Computed values

When Ga(N) in alpha-GaN (charge 0, spin 1, about C3v symmetry, nucleus: Ga with 4 N at 1.93 to 1.96 Å, 4.98 Å from the atom with the most spin, mean of 6 alike) is calculated with r2SCAN on HSE06 geometries, the quadrupole coupling eQVzz/h of ⁶⁹Ga is -5.66 MHz and the net spin on the atom (in its Voronoi cell) is 0.009 electrons.